Calculated properties

compound; symmetry; system; functional; remark; result
Cu(hfac)(cod) adsorbed on Al-terminated θ-CuAl2(001) precovered with 3.8 C2H5 per nm²; -; 1.83 nm² cell, cod: 1,5-cyclooctadiene, hfac: hexafluoroacetylacetonate; optB88-vdW//rev-vdW-DF2; "the same calculation in rev-vdW-DF2 missed its lab check on clean surfaces; the layer rearranges into a higher form than its reference, and a lower one may exist; an adsorbed state may be short-lived; it may split as it lands"; surface binding energy of the adsorbate, Eb (negative if bound) -2.71 eV
shorted Hf0.5Zr0.5O2-based FeCAP (Pca21 phase, (001) orientation) with CoSi2(001) electrodes terminated by silicon; -; 8 cation planes thick, ordered alloy, fluorite-type CoSi2 strained to fit the film, abrupt single-domain model, polarization counted from cubic fluorite, with 1 O added for each outermost cation at its top interface, polarized toward the top interface, at the interface that the polarization points away from; r2SCAN+rVV10; "not checked against measurements; the electrode is strained by up to 5.1%; an electrode reconstructed"; "Hf(film)–Si(electrode) contacts per unit interface area 11.4 per nm²; shortest Hf(film)–Si(electrode) distance 3.22 Å; average Hf–Si contact length (Hf in the film, Si in the electrode) 3.32 Å"
α-gallium nitride; -; Li–H complex (Li_Ga–H_i), charge +1, spin 1, about Cs symmetry; DFT-HSE06; -; "integrated spin density summed over all Ga sites -0.04 electrons; integrated spin density summed over all H sites 0.01 electrons; integrated spin density summed over all Li sites 0.07 electrons; integrated spin density summed over all N sites 1.96 electrons"
(111) SrF2 surface; -; ligand transfer F* + Hacac → acac* + HF, which hands acac to a top Sr atom (originally bonded to 7 F), 1.29 nm² cell; r2SCAN+rVV10; -; bond length of the newly formed O–Sr bond in the product state 2.78 Å
O-modified Cu(111) (4.6 O nm⁻² added to the bare surface); -; recoil ejection of Cu from the surface, kick along the outward normal to the Cu atom, which has 9 Cu-Cu and 1 Cu-O bonds to the surface and lies 1.10 Å below the highest atom, 0.66 nm² cell at 0 K, one trajectory after a recoil of 6.947 eV; r2SCAN molecular dynamics; -; "magnetization integrated over the atomic spheres of the Cu at 13.01 fs 0.00 μ_B; magnetization integrated over the atomic spheres of the Cu at 23.59 fs 0.00 μ_B; magnetization integrated over the atomic spheres of the Cu at 36.99 fs 0.00 μ_B; magnetization integrated over the atomic spheres of the Cu at 49.1 fs 0.00 μ_B; magnetization integrated over the atomic spheres of the Cu at 65.36 fs 0.00 μ_B; magnetization integrated over the atomic spheres of the Cu at 83.3 fs 0.00 μ_B"
the gas-phase abstraction SiBr4 + GeH3 → SiBr3 + GeH3Br; -; -; transition-state theory with Eckart tunneling on ωB97M-V//ωB97X-D3(BJ); -; "log10 of the per-collision reaction probability at 100 °C in the high-pressure limit -10.6; log10 of the per-collision reaction probability at 200 °C in the high-pressure limit -9.2; log10 of the per-collision reaction probability at 300 °C in the high-pressure limit -8.2; log10 of the per-collision reaction probability at 400 °C in the high-pressure limit -7.6"
V_Si near the interface of SiO2 on the 4H polytype of SiC, (11-20) face; -; 0.7 Å into the 4H-SiC from interface 2, at a site bonded to 3 C + 1 O; DFT-HSE06; "one site in one model; the defect moves or rebonds away from this site; includes a wider rearrangement of the stack; not converged with the cell's size; this method missed its lab check"; "(+2/+1) charge transition level above the VBM of 4H-SiC 1.23 eV; ε(+2/+1) relative to the conduction band minimum of 4H-SiC, measured downward 1.90 eV; Et − Ev (+2/+1), a-SiO2 3.34 eV; thermodynamic transition level (+2/+1), energy below the conduction band minimum of amorphous SiO2 4.13 eV"
hydroxylated α-Al2O3(0001), with 15.3 bridging OH per nm²; -; "band of the bend of OH bonded to two Al (the 3rd highest in wavenumber of 3 such; 2 modes per cell) at the reacting site before the step Ru(dmbd)(CO)3 → Ru(dmbd)(CO)2* + CO (dmbd = 2,3-dimethylbutadiene), 1.4 nm² cell"; rev-vdW-DF2; "not checked against measurements; less sure, as it couples to atoms that were held"; infrared intensity I⊥ (per cell, field perpendicular to the surface plane) 5.9 km/mol
SiH3Cl(ads) → SiH2Cl(ads) + H(ads) on C54 TiSi2(111) (Si termination, CH3CH(CH3)O precoverage 4.4 nm⁻²); -; 1.36 nm² cell; harmonic transition-state theory on optB88-vdW//rev-vdW-DF2; "the same calculation in rev-vdW-DF2 missed its lab check on clean surfaces' barriers; the surface itself rearranges; the layer rearranges into a lower form than its reference; an adsorbed state may be short-lived; the layer has a lower arrangement that the search missed; counts from the reactant's rearranged layer; the top may be too high, as its layer is in a higher form than the reactant's; the search may have missed a lower arrangement of the layer"; "log10(k1/s⁻¹), forward step, T = 200 °C 4.5; log10(k1/s⁻¹), forward step, T = 300 °C 5.5; log10(k1/s⁻¹), forward step, T = 400 °C 6.2"
HfO2 (hafnium oxide); #29; Si–Ta complex (Si_Hf–Ta_Hf), charge -2, spin 1/2, about C1 symmetry, nucleus: Ta with 7 O at 1.99 to 2.34 Å, part of the defect and with the most spin; DFT-HSE06; the electron may be partly the host's own; "Voronoi spin population of the atom 0.719 electrons; Ns↑ − Ns↓ in the atom's PAW sphere 0.081 electrons; l = 1 component of the spin population in the atom's PAW sphere 0.001 electrons; integrated d spin density inside the atomic PAW sphere 0.691 electrons; Nf↑ − Nf↓ in the atom's PAW sphere 0.001 electrons"
rutile titanium dioxide; -; Pt atom occupying a Ti lattice site (Pt_Ti), charge +1, spin 1/2, about C1 symmetry, nucleus: O with 1 Pt at 1.97 Å and 2 Ti at 1.97 to 1.99 Å, 3.87 Å from the atom with the most spin; r2SCAN on HSE06 geometries; in a test radical the isotropic part was over 25% off the all-electron value; "Fermi contact hyperfine coupling a_iso of ¹⁷O -11.6 MHz; ¹⁷O dipolar hyperfine coupling T (A∥ = a_iso + 2T) -17.7 MHz"
Hf migration along the hcp Ru (10-12)[1-210] symmetric tilt GB; -; -; RPBE; the same calculation in r2SCAN missed its lab check; "activation enthalpy of diffusion in the [1-210] direction, including any defect formation enthalpy 3.44 eV; activation enthalpy of diffusion in the [10-1-1] direction, including any defect formation enthalpy 4.40 eV; change in diffusion activation energy from bulk to boundary (direction of lowest activation energy) -1.07 eV; lowest grain-boundary diffusion activation energy relative to bulk, including the segregation energy -1.91 eV"
SiO2-on-silicon system with (111) substrate orientation; -; "Si atom (bonded to 1 F at 1.61 Å, 2 O at 1.63 Å and 1 Si at 2.32 Å; bonded to the added F; 1.3 Å into the amorphous SiO2 from the interface) at a Si dangling bond (backed by two O and one Si) with added F (charge 0; 1.6 Å into the amorphous SiO2 from the interface) in a stack"; DFT-HSE06; one small model of the interface; q_IAO(Si) in the ground state 1.52 e
amorphous 3:2:1 indium-gallium-zinc oxide; -; O atom (bonded to 2 In and 2 Ga at 1.88 to 2.45 Å), defect-free, quenched sample 4; DFT-r2SCAN; "such values missed their lab check; a learned potential made the glass"; "¹⁷O quadrupolar coupling constant C_Q 2.63 MHz; electric-field-gradient (EFG) asymmetry η 0.39"
H3PO4-aided aqueous reaction of water with the SiO2 model cluster Si(OSiH3)2Cl-OSiH3 that breaks the Si–O bond; -; 3 further explicit waters, etchant at 1 mol/L, associative path; ωB97M-V/C-PCM//B3LYP-D4; this method missed its lab check; "relative Gibbs energy of the pre-reactive complex (25 °C, separated reactants as zero) 36.0 kJ/mol; Gibbs free energy of the second intermediate (adduct) relative to the separated reactants at 25 °C 44.5 kJ/mol; Gibbs free energy of TS3 (Si-O bond cleavage) relative to the separated reactants at 25 °C 57.1 kJ/mol"
MgZnO2; Pmc21; Sb on Mg's site, an ordered alloy; DD-RSH-CAM; this charge state isn't settled; "shortest Sb–O bond length, q = +3 1.86 Å; displacement of Sb from the lattice site in charge state +3 0.05 Å; shortest Sb–O bond length, q = +1 1.96 Å; displacement of Sb from the lattice site in charge state +1 0.09 Å"
interstitial H near the interface of monoclinic ZrO2(001) on amorphous SiO2; -; 0.4 Å into the amorphous SiO2 from interface 1, bonded to 1 O at charge +1, bonded to 2 Zr at charge -1, Fermi level at the VBM of monoclinic ZrO2, against H2 molecules; HISS; "one site in one model; its depth differs with its charge; not checked against measurements"; formation energy, charge state -1 5.40 eV
decomposition of adsorbed Mo(CO)6 to adsorbed Mo(CO)5 and CO over the molybdenum (110) surface with 9.1 preadsorbed CO per square nanometer; -; 1.75 nm² cell; r2SCAN+rVV10//rev-vdW-DF2; "the same calculation in rev-vdW-DF2 missed its lab check on clean surfaces' barriers; any barrier to entering the layer is left out"; apparent activation energy relative to the gas-phase reactant -2.17 eV
Ti; P63/mmc; Li on Ti's site; DFT-r2SCAN; -; "μ(Li) 0 μ_B; Ω_rel -1.8 Å^3; minimum Li-Ti distance 2.87 Å"
wurtzite ZnO; P63mc; Ag on Zn's site next to Al on Zn's site, charge 0, atom: O with 1 Al at 1.74 Å, 2 Zn at 1.97 to 1.98 Å and 1 Ag at 2.37 Å, 1.7 Å from the defect; HSE06 ΔSCF on r2SCAN geometries; such values missed their lab check; binding-energy shift of the O 1s photoemission peak from its position in the defect-free material 0.07 eV
short-circuited Rh/o-Hf0.5Zr0.5O2/Rh heterostructure (polar Pca2_1 phase, all layers (111)-oriented); -; 6 cation planes thick, ordered alloy, fcc Rh strained to fit the film, abrupt single-domain model, polarization counted from cubic fluorite, with 1/2 F added for each outermost cation at its top interface, polarized away from the top interface; PBEsol on r2SCAN+rVV10 geometries; the same calculation in HSE06 missed its lab check; "Φn (P pointing away from the interface) 1.84 eV; EC − EF at the interface that the polarisation points towards 1.92 eV; hole barrier height for polarization directed away from the interface 2.21 eV; hole SBH at the interface on the head side of the polarization vector 2.13 eV"
an O vacancy with added F near the interface of monoclinic HfO2(001) on amorphous SiO2; -; 0.2 Å into the monoclinic HfO2 from interface 1; DFT-r2SCAN; "one site in one model; a metastable level in HSE06; the defect moves or rebonds away from this site; includes a wider rearrangement of the stack; its depth differs with its charge; the same calculation in HSE06 missed its lab check"; "CTL (+1/0) relative to the m-HfO2 VBM 3.58 eV; CTL (0/-1) relative to the m-HfO2 VBM 3.67 eV"
protonolysis reaction Al(CH3)3(g) + CH3SH(g) → Al(CH3S)(CH3)2(g) + CH4(g); -; -; PW6B95-D3(BJ)//ωB97X-D3(BJ); -; ΔrH(298 K) -117.2 kJ/mol
amorphous GeO2 network; -; one N2 molecule, at one cell's lowest site, centred 3.22 Å from the nearest atom of the undisturbed glass, closest contact N to O 3.02 Å; r2SCAN on r2SCAN+rVV10 geometries; "not checked against measurements; a learned potential made the glass"; dissolution energy (referenced to the free gas, negative if favorable) -0.11 eV